Calculated properties

transition-state theory on optB88-vdW//r2SCAN+rVV10 run on bare TiN(100), reaction MoO2Cl2 → MoO2Cl2* (between the inhibitors) at a full inhibitor layer of acetylacetone (enol) (bound by Hacac → C5H7O2* + ½ H2; 3.4 per nm²), less one molecule per cell,, 1.78 nm² cell, gas at 10 Pa (remark: not checked against measurements; from a constrained structure, not a true saddle; the adsorbed precursor is ionized, so this holds only at about one per cell; the top may be a constrained point on the way into the layer; with estimated vibrations) finished: log10 of the net rate per site in s⁻¹, ignoring competing reactions (250 °C) = 4.2, log10 of the net rate per site in s⁻¹, ignoring competing reactions (400 °C) = 4.1, log10 of the net rate per site in s⁻¹, ignoring competing reactions (550 °C) = 3.9
r²SCAN run on monoclinic (P21/c) ZrO2 with Gd on 3.12% of the cation sites and Ta on 3.12% of the cation sites, stress-free, one quasi-random Zr30GdTaO64 cell finished: mean static permittivity (at fixed strain) = 20.4, lowest principal static permittivity (at fixed strain) = 16.7, middle principal static permittivity (at fixed strain) = 21.4, highest principal static permittivity (at fixed strain) = 23.2
rev-vdW-DF2 run on surface reaction CH2NC(a) → CH2(a) + CN(a) over Ni-terminated Ni2Si(100) (δ phase, axes b < a < c) (remark: this method missed its lab check) finished: activation barrier from the adsorbed reactant = 0.73 eV
a collision-limit estimate on ωB97M-V//PBE0-D3(BJ) run on gas-phase reaction AuMe(PF3) → AuMe + PF3 (remark: not checked against measurements) finished: log10 of an upper bound on the high-pressure rate constant in s⁻¹ (200 °C) = 2.4, log10 of an upper bound on the high-pressure rate constant in s⁻¹ (300 °C) = 5.1, log10 of an upper bound on the high-pressure rate constant in s⁻¹ (400 °C) = 7.0